According to rev-vdW-DF2, Cu(CF3C(O)CC(CF3)O)(vtms) adsorbed on Al-terminated θ-CuAl2(001) (vtms: vinyltrimethylsilane, SiC5H12) has a nearest surface Al distance from adsorbate Cu of 2.37 Å, a nearest surface Al distance from adsorbate C of 2.01 Å, a nearest surface Al distance from adsorbate O of 1.83 Å, a length of the Cu–C bond in the adsorbed state of 2.11 Å, a r<sub>max</sub>(C–C), adsorbate-internal bonds of 1.54 Å and a maximum C–Si bond distance in the adsorbate of 1.90 Å.